First-principles data

* LaAgIn3 (C2/m): DFT-r2SCAN mean Bader basin volume (La) 24.8 Å³, mean Bader basin volume (Ag) 23.7 Å³, mean Bader basin volume (In) 26.6 Å³
* monoclinic Li₂Cu₂PaTe₄ (#12): r2SCAN+rVV10 mean Bader basin volume (Li) 4.2 Å³, mean Bader basin volume (Cu) 15.2 Å³, mean Bader basin volume (Pa) 22.5 Å³, mean Bader basin volume (Te) 41.7 Å³
* Au8Zn2Ga (C2/m): DFT-r2SCAN mean Bader basin volume (Au) 19.1 Å³, mean Bader basin volume (Zn) 10.9 Å³, mean Bader basin volume (Ga) 12.6 Å³
* monoclinic BeGaF₅ (#15): DFT-r2SCAN mean Bader basin volume (Be) 1.3 Å³, mean Bader basin volume (Ga) 6.3 Å³, mean Bader basin volume (F) 14.8 Å³
* tetragonal La₂Zn₄Ge₃Si (#115): DFT-r2SCAN mean Bader basin volume (La) 22.6 Å³, mean Bader basin volume (Zn) 15.5 Å³, mean Bader basin volume (Ge) 22.7 Å³, mean Bader basin volume (Si) 20.6 Å³
* monoclinic TiCr₆Mn₂ (#12): DFT-r2SCAN mean Bader basin volume (Ti) 10.6 Å³, mean Bader basin volume (Cr) 13.6 Å³, mean Bader basin volume (Mn) 14.7 Å³
* C2H3N (Cmc21): r2SCAN+rVV10 mean Bader basin volume (C) 9.5 Å³, mean Bader basin volume (H) 5.6 Å³, mean Bader basin volume (N) 20.6 Å³
* cubic PdBiSb (#216): r2SCAN+rVV10 mean Bader basin volume (Pd) 20.1 Å³, mean Bader basin volume (Bi) 26.2 Å³, mean Bader basin volume (Sb) 27.8 Å³
* ZrMnGa (Imma): DFT-r2SCAN mean Bader basin volume (Zr) 16.7 Å³, mean Bader basin volume (Mn) 15.8 Å³, mean Bader basin volume (Ga) 18.6 Å³
* rhombohedral CaNi₂Ga (#166): DFT-r2SCAN mean Bader basin volume (Ca) 15.0 Å³, mean Bader basin volume (Ni) 18.4 Å³, mean Bader basin volume (Ga) 19.5 Å³
* BaCaPdSi3 (Fmmm): DFT-r2SCAN mean Bader basin volume (Ba) 25.4 Å³, mean Bader basin volume (Ca) 15.2 Å³, mean Bader basin volume (Pd) 25.9 Å³, mean Bader basin volume (Si) 24.6 Å³
* cubic Pd₃Al₇ (#229): DFT-r2SCAN mean Bader basin volume (Pd) 31.1 Å³, mean Bader basin volume (Al) 10.4 Å³
* Ba2NiTeO6 (R-3m): r2SCAN+U mean Bader basin volume (Ba) 22.3 Å³, mean Bader basin volume (Ni) 8.8 Å³, mean Bader basin volume (Te) 8.2 Å³, mean Bader basin volume (O) 13.0 Å³
* orthorhombic Mg₂Rh₃Ga (#65): DFT-r2SCAN mean Bader basin volume (Mg) 5.0 Å³, mean Bader basin volume (Rh) 21.2 Å³, mean Bader basin volume (Ga) 11.7 Å³
* orthorhombic CsLiLa₂Se₄ (#63): r2SCAN+rVV10 mean Bader basin volume (Cs) 37.5 Å³, mean Bader basin volume (Li) 3.6 Å³, mean Bader basin volume (La) 22.6 Å³, mean Bader basin volume (Se) 40.3 Å³
* orthorhombic La₃Pd₄Si₄ (#71): DFT-r2SCAN mean Bader basin volume (La) 21.6 Å³, mean Bader basin volume (Pd) 21.6 Å³, mean Bader basin volume (Si) 18.7 Å³